First-principles data

Formula, Space group, Case, Method, Result
tetragonal Pt3Ge, I4/mcm, -, r²SCAN, formation energy from the elements -0.31 eV/atom
orthorhombic Ca3Al2As4, Pnnm, -, r²SCAN, effective mass of electrons 0.34 m_e
tetragonal ZrRhAu, I4mm, -, r²SCAN, unscreened Drude plasma frequency ħω_p 3.32 eV; smallest eigenvalue of the unscreened plasma frequency tensor 2.73 eV; ħω of the lowest plasmon 11.52 eV; solar absorptance of an opaque sample 51 %; T_vis of a 10 nm film 28 %; spectral width of the hyperbolic regime 0.00 eV
orthorhombic Ce3YN4, Cmmm, -, r²SCAN, "resistivity × MFP, worst axis 21.7 ×10⁻¹⁶ Ω m²; current spin polarisation P -56 %"
AuSn, P21/m, 119Sn Mössbauer spectrum, r²SCAN, tin isomer shift referenced to SnO2 or CaSnO3 2.48 mm/s; electric quadrupole splitting at the tin nucleus 0.45 mm/s; principal component of the electric field gradient at the tin site -5.15 ×10²¹ V/m²; Sn quadrupolar asymmetry parameter η_Q 0.61
tetragonal FeNiSn4, P4/mcc, -, r²SCAN, site-projected magnetic moment of Fe 2.50 Bohr magnetons; site-projected magnetic moment of Sn -0.03 Bohr magnetons
orthorhombic Ca2BeMnO5, Cmc21, -, r²SCAN+U, electron mass parallel to the a-axis 0.81 m_e; electron effective mass m_e* along the c direction 1.4 m_e; m_e* along b 43 m_e
cubic K2SeBr6, Fm-3m, -, r²SCAN+rVV10 shifted to the HSE06 gap, direct contribution to the absorption coefficient at 589 nm 0.00 per μm; limiting efficiency of a 0.5-micrometre-thick solar cell based on the direct absorption spectrum 8.3 %
monoclinic C4H9Cl3Sn, P21/m, -, r²SCAN+rVV10, average net Bader charge per Sn atom 1.78 e; average net Bader charge per C atom -0.09 e; average net Bader charge per H atom 0.04 e; average net Bader charge per Cl atom -0.59 e
orthorhombic Ti2S, Pnma, -, r²SCAN, 400–700 nm absorption cross section per volume of a sphere in water in the small-particle limit 14 μm²/μm³; 700–1350 nm absorption cross section per volume of a sphere in water in the small-particle limit 4.2 μm²/μm³
Rb3YCl6, C2/c, -, r²SCAN+rVV10 shifted to the HSE06 gap, RI (long-wavelength limit) 1.64; electronic contribution to the dielectric constant 2.69; 589 nm refractive index 1.66; optical birefringence (λ → ∞) 0.009; birefringence value (Δn) at λ = 589 nm 0.010; Abbe number (ν_d) 46
monoclinic TlYP2S6, P21, -, r²SCAN, C46 1.0 GPa